TiVC (Cmmm, #65) by HSE -> mean density of states in a window of roughly ±0.2 eV centred on EF 0.391 states/eV per atom
SrAu₂Al₃ (P6/mmm, #191) by BEEF-vdW -> mean density of states in a window of roughly ±0.2 eV centred on EF 0.335 states/eV per atom